DFT results

Compound  Symmetry  Case  Functional  Result
TaNbPd  P4/nmm  -3% biaxial strain in the (001) plane  LDA  density of states within about 0.2 eV of the Fermi level 0.718 states/eV per atom
ZnAl5  Cmmm  -  PBEsol  density of states within about 0.2 eV of the Fermi level 0.348 states/eV per atom
Y4SnSbS2  P2/m  -2.4% biaxial strain in the (010) plane  r2SCAN  density of states within about 0.2 eV of the Fermi level 0.274 states/eV per atom; energy relative to the unstrained cell 13.09 meV/atom; mean in-plane stress, positive in tension -3.577 GPa
U₂Zr  P6/mmm, No. 191  -  HSE06  density of states within about 0.2 eV of the Fermi level 1.072 states/eV per atom; mean Fermi velocity 3.184 10⁵ m/s
K2TaBr6  Fm-3m  +1.2% uniaxial strain along [110]  PBEsol+SOC  density of states within about 0.2 eV of the Fermi level 0.829 states/eV per atom
Co₃Pt₂Cu  C2/m, No. 12  -  SCAN+rVV10  density of states within about 0.2 eV of the Fermi level 0.626 states/eV per atom; spin polarisation near the Fermi level -52.34 %; largest spin moment on one atom 2.052 μB
TaAl2C2  P63/mmc  -  PBEsol  density of states within about 0.2 eV of the Fermi level 0.244 states/eV per atom
MgIr₂Ge₂  Pmmn, No. 59  -  r2SCAN+rVV10+SOC  density of states within about 0.2 eV of the Fermi level 0.300 states/eV per atom